compound  space group  functional  E_C − E_F at the n-type doping limit [eV]  p-type doping limit relative to the valence band maximum [eV]
ZrPbTl2Se4  C2/c  the study of doping limits (r²SCAN, against HSE06's band edges)  0.23  -0.46